First-principles data

Q: What does rev-vdW-DF2 give for rock-salt lead monoselenide in Fm-3m?
A: The formation energy is -0.56 eV per atom.
Experiment gives PbSe (Fm-3m) a formation enthalpy of -102.9 kJ/mol (298 K).

Task: estimate the r2SCAN result for Zr3Cu4Ge4 in Immm.
Answer: volume 15.7 Å³ per atom

Task: estimate the r2SCAN+rVV10 result for LaCd3As3 in P63/mmc.
Answer: net magnetic moment 0.00 μB per atom

Task: estimate the HSE06 result for wurtzite GaAs in P63mc.
Answer: calculated band gap 1.35 eV
In experiments on GaAs (F-43m), the band gap is 1.35 eV (direct).

Q: What does a learned potential, Reuss's bound at 300 K, on a structure that the potential relaxed and DFT didn't give for TiRh2Cu in P4/mmm?
A: The Reuss bulk modulus at 300 K by a learned potential is 207.5 GPa.

Q: What does r2SCAN give for the Tc4Co11Ge5 (10-14) surface in R-3m?
A: The surface energy is 1.99 J/m².

Task: estimate the r2SCAN result for the ScPt7Si2 (118) surface in I4/mmm.
Answer: work function 5.15 eV

Q: What does r2SCAN give for a (111) slab of lithium nickel dioxide (LiNiO2) in C2/m?
A: The surface energy is 0.62 J/m².

Q: What does r2SCAN give for Lu3AlO6 in R-3?
A: The tensile strain at the peak stress is 20 % and the ideal tensile strength along c is 28.2 GPa.

Task: estimate the r2SCAN result for the Y3Ru (111) surface in Pnma.
Answer: surface energy 1.14 J/m²

Task: estimate the r2SCANh result for Ca3Sn2O7 in Cmc21.
Answer: calculated band gap 4.43 eV

Q: What does PBEsol give for the (170) surface of Sm3Co2Ge3 in Cmcm (no spin)?
A: The work function is 3.04 eV.

Q: What does HSE06 give for LiAu4F5 in I4?
A: The calculated band gap is 0.30 eV.

Q: What does r2SCAN give for Cr3Te2S2 in C2/m?
A: The shear modulus is 31 GPa and the Young's modulus is 79 GPa.

Q: What does LDA give for NaPd3H2 in Cmmm?
A: The formation energy is -0.28 eV per atom.

Task: estimate the r2SCAN+U result for Sr2Mn(PO4)(P2O7) in P21/c (remark: the magnetic order is undecided).
Answer: largest atomic moment 3.38 μB, magnetisation 0.22 T and lead of parallel spins over the best other order -1 meV per magnetic atom